Relaxed structures from a DFT study of an O vacancy near the interface of Al2O3 on Si(001)

They can include metastable forms and reference structures, such as a clean host or a free molecule. Learned potentials proposed many of the starting structures, and made any amorphous part.

A periodic cell (Al54H4O92Si104, charge +1, net moment 1 μB), relaxed in r2SCAN:
254
Lattice="10.8885 0 0 0 10.8885 0 0.0498 0.3116 31.9149" pbc="T T T"
O 1.454 4.27 0.052
O 4.071 7.14 0.079
Si 0.271 5.344 0.547
Si 5.15 5.973 0.506
Si 6.043 10.479 0.542
Si 8.388 2.629 0.569
Si 7.769 8.809 0.646
Si 10.714 0.464 0.696
Si 2.581 3.217 0.672
Si 3.088 8.297 0.718
Si 1.425 7.006 1.808
Si 6.84 7.009 1.829
Si 6.904 1.381 1.868
Si 1.462 1.578 1.947
Si 9.594 4.21 1.88
Si 4.145 4.371 1.938
Si 9.521 9.729 1.898
Si 4.347 9.711 2.018
Si 5.54 2.884 3.147
Si 2.868 0.189 3.232
Si 8.231 5.627 3.161
Si 0.071 8.348 3.174
Si 0.041 2.888 3.312
Si 2.754 5.688 3.288
Si 8.242 0.171 3.362
Si 5.581 8.295 3.374
Si 6.883 4.254 4.539
Si 1.448 9.708 4.549
Si 4.183 1.576 4.588
Si 1.421 4.282 4.623
Si 9.589 6.992 4.554
Si 9.604 1.538 4.681
Si 4.141 6.984 4.663
Si 6.913 9.673 4.706
Si 5.523 5.593 5.944
Si 0.104 0.159 5.959
Si 5.516 0.192 5.975
Si 2.799 2.91 5.954
Si 8.223 2.924 5.968
Si 0.055 5.643 5.954
Si 8.28 8.314 6.006
Si 2.781 8.365 5.966
Si 1.445 1.532 7.32
Si 6.879 1.551 7.336
Si 4.161 4.258 7.312
Si 9.593 4.277 7.322
Si 1.429 6.995 7.322
Si 6.88 6.954 7.324
Si 4.142 9.715 7.326
Si 9.639 9.699 7.33
Si 2.785 0.169 8.691
Si 8.261 0.173 8.67
Si 0.063 2.892 8.668
Si 5.506 2.911 8.678
Si 2.806 5.623 8.662
Si 8.241 5.617 8.695
Si 5.514 8.338 8.666
Si 0.087 8.352 8.692
Si 4.151 1.536 10.016
Si 1.435 4.258 10.009
Si 6.876 4.255 10.042
Si 4.165 6.973 10.043
Si 9.6 7.008 10.029
Si 6.894 9.697 10.02
Si 9.596 1.532 10.061
Si 1.425 9.701 10.071
Si 5.546 0.205 11.348
Si 0.076 5.638 11.346
Si 0.052 0.163 11.443
Si 2.776 2.874 11.361
Si 8.197 2.877 11.41
Si 5.562 5.638 11.41
Si 2.792 8.322 11.398
Si 8.239 8.343 11.409
Si 4.195 4.203 12.666
Si 9.562 4.309 12.668
Si 4.203 9.718 12.657
Si 1.425 1.542 12.772
Si 6.849 1.514 12.818
Si 1.418 6.955 12.754
Si 6.928 6.988 12.821
Si 9.546 9.703 12.819
Si 2.867 0.138 14.041
Si 10.861 2.958 14.013
Si 2.855 5.536 13.982
Si 10.909 8.296 14.124
Si 5.552 8.441 14.07
Si 8.165 0.163 14.238
Si 5.473 2.9 14.156
Si 8.296 5.582 14.184
Si 4.192 6.979 15.236
Si 1.457 4.204 15.32
Si 1.458 9.687 15.341
Si 4.097 1.525 15.54
Si 9.523 1.665 15.473
Si 6.866 4.226 15.532
Si 9.63 6.945 15.616
Si 6.781 9.705 15.68
Si 0.471 0.609 16.386
Si 2.131 2.309 16.555
Si 5.745 5.95 16.643
Si 2.694 8.139 16.565
Si 0.541 5.812 16.711
Si 8.041 8.126 16.941
Si 5.58 0.464 17.033
Si 8.004 2.729 17.006
O 1.591 7.025 17.113
O 6.905 6.96 17.286
O 6.989 1.387 17.463
H 0.141 0.389 17.832
H 4.962 5.409 17.771
O 3.603 8.703 17.766
O 2.028 2.385 18.232
O 0.482 5.043 18.164
O 8.706 8.78 18.255
O 8.372 3.272 18.469
O 5.113 0.484 18.644
O 1.475 10.01 19.244
Al 1.579 0.833 19.258
Al 7.059 0.911 19.303
Al 0.941 3.576 19.278
Al 3.695 8.205 19.405
O 8.797 0.617 19.636
O 5.377 7.497 19.614
Al 1.091 6.022 19.723
O 2.358 4.602 19.787
O 5.327 4.656 19.812
Al 8.674 9.62 19.799
O 0.363 1.963 19.913
O 7.909 5.5 19.882
O 6.893 10.111 19.931
O 2.212 7.438 19.978
Al 7.739 3.67 20.135
Al 6.24 6.056 20.07
O 10.662 7.227 20.078
Al 4.429 0.221 20.309
O 6.6 2.265 20.294
Al 0.825 8.782 20.308
O 2.885 1.043 20.465
O 10.907 4.679 20.453
Al 3.861 4.426 20.62
O 4.28 9.409 20.561
Al 9.112 6.578 20.662
Al 6.031 8.78 20.704
Al 9.849 1.398 20.812
O 10.149 9.724 20.803
O 8.055 8.065 20.881
O 9.086 2.997 21.244
O 4.119 3.029 21.677
O 6.151 6.461 21.823
O 5.211 0.689 21.861
Al 2.822 1.859 22.023
Al 5.852 2.439 22.031
O 6.949 3.954 22.093
Al 10.339 4.365 22.064
O 3.436 5.55 22.054
O 1.344 9.181 22.062
O 1.511 3.098 22.311
O 9.047 5.674 22.263
O 10.469 0.806 22.428
O 6.326 9.116 22.417
Al 10.568 9.833 22.59
Al 8.033 8.41 22.714
Al 4.708 6.502 22.802
O 7.323 1.551 22.947
Al 2.179 4.637 22.929
O 0.685 5.511 22.888
O 9.836 8.128 22.909
Al 6.569 10.819 22.936
Al 8.286 3.016 23.052
Al 7.202 5.499 23.08
O 2.121 0.899 23.327
Al 2.369 8.64 23.325
O 4.029 8.013 23.393
O 8.252 10.086 23.446
Al 0.499 2.019 23.457
O 10.047 3.229 23.476
Al 10.716 6.819 23.696
O 7.553 7.163 23.918
O 5.296 2.677 23.976
O 5.476 5.561 24.058
O 1.276 7.707 24.337
O 2.96 4.099 24.392
O 7.893 4.309 24.36
O 10.698 9.944 24.53
O 5.513 10.682 24.482
Al 4.721 4.157 24.683
Al 4.61 9.156 24.687
O 2.851 9.689 24.787
Al 9.014 10.306 25.009
Al 2.1 0.552 25.104
Al 5.078 1.384 25.1
O 1.022 2.118 25.22
O 10.21 6.101 25.245
Al 7.231 7.621 25.549
Al 8.834 5.043 25.604
Al 0.958 8.925 25.628
O 3.446 1.552 25.683
Al 2.335 3.189 25.864
O 5.568 8.265 25.91
O 8.276 8.995 26.006
O 8.624 0.72 26.11
O 4.472 4.177 26.464
O 7.709 6.175 26.476
O 1.218 10.524 26.461
O 5.881 1.884 26.596
O 1.869 4.875 26.604
O 9.829 4.256 26.831
Al 0.331 5.806 26.791
O 0.635 7.702 26.931
Al 3.594 5.689 27.127
Al 7.418 1.328 27.182
O 2.67 2.816 27.692
Al 4.737 2.803 27.686
Al 8.153 9.572 27.712
Al 5.369 8.163 27.751
Al 0.313 10.962 27.878
Al 9.62 3.043 28.045
O 5.172 6.449 28.082
O 9.9 9.731 28.085
O 7.926 2.645 28.212
Al 7.844 6.576 28.199
O 7.134 8.188 28.219
O 7.045 10.86 28.254
O 10.507 1.572 28.436
Al 10.757 8.157 28.478
O 4.625 9.468 28.505
O 0.503 5.361 28.598
O 9.505 6.973 28.591
Al 1.818 4.191 28.715
O 4.401 1.378 28.826
O 5.595 3.783 28.949
O 3.25 5.153 28.891
Al 2.664 1.583 28.99
O 1.769 10.987 28.961
Al 5.423 10.816 29.208
O 7.996 5.231 29.275
Al 4.894 5.346 29.459
Al 7.26 3.664 29.557
O 9.934 3.61 29.704
Al 9.892 5.458 29.651
O 0.755 8.554 29.833
O 1.593 2.753 29.863
Al 10.827 2.137 30.24
Al 1.45 9.97 30.402
O 5.748 11.003 30.887
O 0.391 0.435 31.041
O 5.59 5.649 30.977
O 7.556 3.215 31.171
O 10.344 6.093 31.181
H 8.234 8.771 31.164
H 3.419 2.908 31.48
O 2.679 9.69 31.523
O 9.805 2.025 31.883

A periodic cell (Al54H4O92Si104), relaxed in r2SCAN:
254
Lattice="10.8885 0 0 0 10.8885 0 0.0498 0.3116 31.9149" pbc="T T T"
O 1.478 4.215 0.074
O 4.069 7.067 0.11
Si 5.128 5.884 0.547
Si 6.016 10.375 0.492
Si 8.386 2.543 0.562
Si 0.271 5.264 0.576
Si 7.761 8.727 0.649
Si 10.725 0.395 0.699
Si 2.592 3.156 0.712
Si 3.091 8.236 0.73
Si 6.876 1.298 1.838
Si 1.418 6.947 1.818
Si 9.586 4.126 1.897
Si 6.829 6.94 1.851
Si 9.514 9.661 1.896
Si 1.457 1.517 1.97
Si 4.125 4.315 2.002
Si 4.35 9.646 2.033
Si 2.868 0.128 3.246
Si 5.539 2.811 3.158
Si 8.229 5.561 3.174
Si 0.061 8.289 3.184
Si 0.032 2.821 3.336
Si 2.732 5.641 3.325
Si 8.223 0.11 3.351
Si 5.578 8.235 3.395
Si 4.177 1.518 4.606
Si 1.402 4.228 4.649
Si 6.875 4.193 4.551
Si 9.581 6.935 4.569
Si 1.438 9.654 4.561
Si 9.581 1.475 4.69
Si 4.129 6.937 4.688
Si 6.907 9.621 4.72
Si 0.09 0.107 5.97
Si 5.511 0.141 5.994
Si 2.792 2.86 5.97
Si 8.213 2.872 5.985
Si 5.514 5.54 5.958
Si 0.042 5.595 5.978
Si 2.77 8.32 5.988
Si 8.273 8.264 6.022
Si 1.43 1.488 7.333
Si 4.149 4.212 7.33
Si 9.576 4.232 7.343
Si 6.866 6.908 7.339
Si 1.416 6.953 7.343
Si 4.13 9.673 7.348
Si 9.628 9.653 7.348
Si 6.867 1.507 7.357
Si 2.772 0.133 8.71
Si 8.254 0.135 8.689
Si 0.052 2.853 8.685
Si 5.495 2.872 8.7
Si 2.795 5.582 8.68
Si 8.227 5.579 8.716
Si 0.076 8.313 8.715
Si 5.503 8.296 8.685
Si 4.135 1.504 10.037
Si 1.416 4.227 10.027
Si 6.882 9.662 10.036
Si 9.585 1.499 10.083
Si 6.863 4.221 10.066
Si 4.15 6.935 10.063
Si 9.582 6.976 10.053
Si 1.41 9.671 10.093
Si 5.537 0.173 11.363
Si 2.757 2.847 11.379
Si 8.19 2.85 11.435
Si 0.058 5.61 11.37
Si 5.551 5.61 11.434
Si 2.775 8.289 11.416
Si 8.228 8.321 11.436
Si 0.041 0.136 11.47
Si 4.173 4.179 12.681
Si 9.546 4.289 12.702
Si 4.193 9.684 12.666
Si 1.409 1.523 12.799
Si 6.844 1.482 12.836
Si 1.391 6.936 12.779
Si 6.915 6.97 12.846
Si 9.531 9.686 12.854
Si 2.837 5.523 13.994
Si 2.86 10.996 14.042
Si 10.845 2.942 14.052
Si 5.538 8.424 14.095
Si 5.459 2.869 14.154
Si 8.279 5.575 14.217
Si 10.887 8.282 14.167
Si 8.159 0.151 14.285
Si 1.445 4.207 15.342
Si 4.161 6.973 15.251
Si 1.448 9.69 15.361
Si 4.096 1.486 15.532
Si 9.498 1.674 15.533
Si 6.823 4.215 15.526
Si 9.593 6.948 15.677
Si 6.758 9.69 15.717
Si 0.47 0.621 16.405
Si 2.164 2.307 16.548
Si 2.695 8.155 16.597
Si 0.533 5.831 16.73
Si 5.678 5.907 16.66
Si 7.939 2.762 17.037
Si 7.957 8.096 17.014
Si 5.57 0.456 17.078
O 1.578 7.05 17.133
O 6.835 6.909 17.319
O 6.941 1.417 17.488
H 0.171 0.325 17.836
H 4.875 5.352 17.768
O 3.64 8.709 17.775
O 2.216 2.389 18.21
O 0.478 5.064 18.175
O 8.519 8.76 18.368
O 8.23 3.395 18.474
O 5.154 0.439 18.712
Al 1.609 0.879 19.242
Al 1.092 3.651 19.216
O 1.549 10.048 19.25
Al 7.002 0.939 19.372
Al 3.728 8.292 19.446
O 8.764 0.657 19.535
O 0.334 2.085 19.617
O 2.531 4.688 19.61
Al 1.163 6.064 19.734
O 5.414 7.613 19.685
O 5.505 4.722 19.854
Al 8.629 9.679 19.87
O 7.968 5.652 19.963
O 2.252 7.487 19.967
Al 7.578 3.821 20.148
Al 6.309 6.202 20.135
O 10.704 7.234 20.096
O 6.896 10.211 20.237
O 6.565 2.31 20.332
Al 0.876 8.797 20.303
Al 4.413 0.272 20.403
O 2.874 1.117 20.477
Al 9.808 1.655 20.549
O 0.254 4.698 20.512
Al 3.957 4.462 20.571
O 4.266 9.463 20.655
O 10.171 9.664 20.697
Al 9.149 6.712 20.774
Al 5.998 8.825 20.924
O 9.058 3.174 21.144
O 8.012 8.155 21.074
O 4.152 3.065 21.635
O 5.209 0.738 21.936
O 6.142 6.563 21.896
O 10.573 0.957 21.956
Al 2.791 1.975 22.018
O 3.458 5.515 22.004
Al 5.85 2.49 22.088
O 6.938 4.054 22.085
Al 10.504 4.393 22.105
O 1.364 9.21 22.065
O 1.493 3.194 22.287
O 9.214 5.795 22.353
Al 10.655 10.047 22.397
O 6.158 9.135 22.706
Al 4.653 6.485 22.823
O 7.363 1.646 22.917
Al 8.056 8.488 22.907
Al 8.33 3.103 22.953
Al 2.207 4.671 22.96
O 0.76 5.616 22.996
O 9.862 8.346 23.006
Al 6.585 10.933 23.009
Al 7.18 5.554 23.161
O 2.14 0.999 23.285
Al 0.426 1.827 23.446
O 10.067 3.168 23.418
O 3.857 7.917 23.353
Al 2.277 8.729 23.475
O 8.192 10.184 23.5
Al 10.613 6.874 23.719
O 5.287 2.694 24.004
O 5.482 5.567 24.072
O 7.625 7.185 24.063
O 10.791 10.873 24.099
O 7.945 4.317 24.306
O 2.983 4.117 24.415
Al 4.78 9.191 24.358
O 1.062 7.942 24.496
O 3.079 9.863 24.596
O 5.635 10.783 24.555
Al 4.734 4.169 24.738
Al 9.256 10.529 24.843
Al 2.065 0.474 25.038
Al 5.02 1.398 25.143
O 1.007 2.105 25.247
O 10.185 6.083 25.29
Al 8.835 4.979 25.629
O 3.386 1.548 25.717
Al 7.102 7.422 25.729
O 5.49 8.194 25.697
O 9.526 9.091 25.808
Al 2.309 3.149 25.867
Al 0.387 8.723 25.925
O 8.492 0.439 26.241
O 1.103 10.343 26.365
O 4.457 4.219 26.498
O 7.608 5.893 26.512
O 5.865 1.919 26.616
O 1.838 4.882 26.578
O 9.867 4.188 26.84
Al 0.266 5.697 26.872
Al 3.407 5.717 27.055
O 0.531 7.507 27.206
Al 7.318 1.247 27.269
O 7.557 8.229 27.276
Al 8.453 9.728 27.345
Al 4.809 7.89 27.443
Al 4.72 2.822 27.712
O 2.712 2.853 27.768
Al 0.405 10.906 27.873
Al 9.655 2.994 28.08
O 7.968 2.545 28.225
Al 7.66 6.59 28.217
O 10.006 9.738 28.273
O 7.087 10.731 28.273
O 10.618 1.55 28.402
O 4.644 9.323 28.357
O 5.828 6.682 28.478
O 0.481 5.244 28.683
Al 10.652 8.085 28.726
O 4.448 1.295 28.804
O 9.331 6.984 28.843
Al 1.899 4.196 28.878
O 3.347 5.226 28.883
Al 2.724 1.535 29.002
O 5.611 3.767 28.953
O 1.838 10.916 28.956
Al 5.449 10.631 29.115
O 8.01 5.118 29.24
Al 5.038 5.406 29.437
Al 7.272 3.58 29.546
Al 9.799 5.389 29.698
O 9.931 3.51 29.761
O 1.659 2.69 29.938
O 0.764 8.457 30.017
Al 10.874 2.071 30.241
Al 1.489 9.912 30.418
O 5.691 10.811 30.84
O 0.435 0.389 31.052
O 5.551 5.483 31.07
O 7.55 3.117 31.17
O 10.316 5.987 31.234
H 8.235 8.659 31.182
H 3.464 2.844 31.552
O 2.721 9.658 31.55
O 9.81 1.942 31.907

A periodic cell (Al54H4O92Si104, charge +2), relaxed in HSE06:
254
Lattice="10.8885 0 0 0 10.8885 0 0.0498 0.3116 31.9149" pbc="T T T"
O 4.074 7.182 0.049
Si 8.398 2.629 0.526
Si 0.264 5.411 0.539
Si 5.183 6.048 0.471
Si 6.054 10.483 0.529
Si 2.607 3.263 0.624
Si 7.785 8.836 0.65
Si 10.705 0.458 0.669
Si 3.103 8.348 0.685
Si 6.904 1.404 1.839
Si 1.458 7.044 1.796
Si 6.858 7.044 1.831
Si 1.448 1.627 1.896
Si 9.627 4.193 1.852
Si 4.153 4.439 1.895
Si 9.526 9.748 1.91
Si 4.357 9.738 2.01
Si 5.534 2.91 3.11
Si 8.258 5.641 3.131
Si 2.874 0.237 3.197
Si 0.076 8.364 3.17
Si 8.241 0.203 3.35
Si 0.058 2.905 3.311
Si 2.768 5.719 3.281
Si 5.586 8.322 3.371
Si 6.892 4.273 4.508
Si 9.598 7.004 4.547
Si 1.459 9.742 4.525
Si 4.187 1.607 4.571
Si 1.435 4.306 4.615
Si 9.608 1.557 4.674
Si 4.152 7.013 4.662
Si 6.919 9.701 4.698
Si 0.11 0.176 5.948
Si 2.808 2.932 5.949
Si 5.536 5.611 5.929
Si 0.064 5.662 5.949
Si 5.519 0.218 5.963
Si 8.225 2.946 5.954
Si 8.284 8.334 5.995
Si 2.786 8.397 5.955
Si 1.45 1.55 7.311
Si 6.884 1.571 7.328
Si 4.174 4.278 7.304
Si 9.597 4.295 7.314
Si 1.436 7.02 7.314
Si 6.886 6.973 7.315
Si 4.149 9.739 7.32
Si 9.646 9.716 7.321
Si 2.789 0.187 8.686
Si 8.267 0.191 8.663
Si 0.065 2.906 8.661
Si 5.511 2.928 8.674
Si 2.814 5.643 8.654
Si 8.245 5.635 8.689
Si 0.091 8.369 8.688
Si 5.517 8.354 8.66
Si 4.155 1.553 10.013
Si 1.441 4.272 10.001
Si 6.881 4.271 10.039
Si 4.169 6.988 10.043
Si 9.603 7.022 10.026
Si 6.901 9.71 10.013
Si 9.602 1.548 10.062
Si 1.43 9.717 10.067
Si 5.551 0.215 11.339
Si 0.078 5.648 11.339
Si 0.06 0.176 11.444
Si 2.778 2.886 11.363
Si 8.2 2.894 11.412
Si 5.565 5.649 11.411
Si 2.791 8.335 11.398
Si 8.242 8.354 11.408
Si 4.197 4.212 12.671
Si 9.566 4.327 12.672
Si 4.208 9.731 12.651
Si 6.851 1.522 12.813
Si 1.432 1.552 12.782
Si 1.413 6.963 12.755
Si 6.931 6.997 12.823
Si 9.554 9.712 12.817
Si 2.881 0.145 14.049
Si 10.859 2.966 14.016
Si 2.851 5.546 13.982
Si 10.903 8.3 14.133
Si 5.546 8.445 14.066
Si 8.173 0.172 14.229
Si 5.476 2.899 14.16
Si 8.3 5.599 14.196
Si 4.186 6.988 15.24
Si 1.454 4.211 15.319
Si 1.473 9.681 15.335
Si 9.522 1.67 15.475
Si 6.875 4.221 15.528
Si 4.11 1.521 15.562
Si 9.621 6.967 15.65
Si 6.793 9.706 15.663
Si 0.481 0.608 16.361
Si 2.128 2.308 16.544
Si 5.731 5.931 16.629
Si 2.693 8.136 16.591
Si 0.533 5.814 16.719
Si 5.628 0.45 17.04
Si 8.005 2.727 17.02
Si 7.993 8.131 16.98
O 1.586 7.021 17.116
O 6.872 6.95 17.281
O 7.001 1.391 17.486
H 0.162 0.369 17.807
H 4.951 5.379 17.754
O 3.58 8.694 17.808
O 2 2.368 18.218
O 0.457 5.044 18.169
O 8.523 8.803 18.347
O 8.37 3.284 18.475
O 5.234 0.372 18.686
Al 1.573 0.819 19.259
Al 0.939 3.568 19.274
O 1.431 10.004 19.289
Al 7.032 0.891 19.361
Al 3.676 8.205 19.449
O 8.771 0.588 19.644
O 2.363 4.588 19.742
Al 1.079 6.015 19.721
O 5.37 7.521 19.669
O 5.317 4.662 19.806
O 0.361 1.947 19.919
O 7.895 5.511 19.893
Al 8.611 9.617 19.898
O 2.185 7.432 20
Al 7.738 3.674 20.138
Al 6.226 6.059 20.07
O 10.631 7.213 20.092
O 6.587 2.276 20.306
Al 0.796 8.766 20.346
O 6.876 10.168 20.31
Al 4.466 11.074 20.345
O 2.927 1.032 20.42
O 0.048 4.67 20.468
Al 3.849 4.384 20.591
O 4.252 9.387 20.646
Al 9.091 6.571 20.698
Al 9.836 1.39 20.811
O 10.106 9.684 20.841
Al 5.979 8.717 20.884
O 7.989 8.052 20.99
O 9.094 2.998 21.237
O 4.125 3.003 21.671
O 6.139 6.461 21.834
O 5.194 0.691 21.911
Al 2.818 1.842 21.983
Al 5.859 2.445 22.049
O 3.423 5.466 22.029
O 6.957 3.955 22.096
Al 10.367 4.359 22.075
O 1.296 9.154 22.105
O 1.51 3.083 22.295
O 9.051 5.642 22.267
O 10.44 0.788 22.431
Al 10.521 9.816 22.611
O 6.161 9.053 22.681
Al 4.677 6.403 22.78
Al 8.055 8.346 22.788
O 7.37 1.557 22.903
Al 2.189 4.589 22.938
O 0.715 5.501 22.925
Al 6.619 10.847 22.881
Al 8.316 3.023 23.029
O 9.843 8.081 22.951
Al 7.204 5.472 23.091
O 2.076 0.89 23.263
O 3.956 7.872 23.326
Al 2.392 8.672 23.346
Al 0.511 1.981 23.447
O 8.268 10.06 23.351
O 10.074 3.214 23.475
Al 10.779 6.817 23.727
O 5.373 2.688 23.99
O 7.574 7.1 23.954
O 5.482 5.525 24.054
Al 4.849 9.153 24.312
O 2.982 4.043 24.396
O 7.934 4.294 24.369
O 1.288 7.78 24.404
O 5.727 10.726 24.506
O 3.122 9.793 24.554
O 10.572 9.921 24.572
Al 4.736 4.132 24.7
Al 2.23 0.472 25.008
Al 8.9 10.318 24.978
Al 5.167 1.372 25.093
O 1.051 2.045 25.219
O 10.246 6.116 25.27
O 3.51 1.531 25.58
Al 8.88 5.054 25.589
Al 7.177 7.575 25.558
Al 0.732 8.894 25.655
Al 2.362 3.096 25.839
O 5.51 8.211 25.788
O 8.202 8.984 25.978
O 8.586 0.714 26.104
O 1.301 10.433 26.381
O 4.511 4.196 26.48
O 1.918 5.036 26.493
O 7.712 6.139 26.48
O 5.9 1.886 26.634
Al 0.362 5.79 26.849
O 9.888 4.346 26.898
O 0.589 7.677 26.974
Al 7.434 1.327 27.219
Al 3.397 5.293 27.373
O 2.81 2.796 27.593
Al 5.244 8.166 27.61
Al 4.729 2.775 27.681
Al 8.115 9.543 27.679
Al 0.349 10.976 27.768
O 4.655 6.511 27.994
O 9.906 9.738 28
Al 9.677 3.082 28.061
O 7.017 8.11 28.117
O 7.976 2.667 28.226
Al 7.884 6.587 28.163
O 7.061 10.84 28.276
O 10.506 1.565 28.398
O 4.615 9.485 28.438
Al 10.754 8.191 28.501
O 0.554 5.487 28.742
O 9.46 7.066 28.671
O 4.42 1.403 28.89
Al 2.667 1.665 28.919
O 5.588 3.883 28.905
O 1.764 11.049 28.9
O 3.156 4.978 29.169
O 8.023 5.236 29.238
Al 5.405 10.804 29.198
Al 7.235 3.693 29.521
Al 4.83 5.406 29.479
O 10.065 3.647 29.715
Al 9.835 5.52 29.656
Al 1.591 4.484 29.788
O 0.797 8.588 29.815
O 1.592 2.686 29.936
Al 10.814 2.04 30.197
Al 1.492 10.015 30.343
O 5.642 5.778 30.915
O 5.759 10.954 30.874
O 0.372 0.398 31.02
O 7.584 3.264 31.128
O 10.316 6.134 31.188
H 8.255 8.788 31.174
H 3.461 2.976 31.442
O 2.699 9.733 31.487
O 1.558 4.682 31.668
O 9.782 1.991 31.831
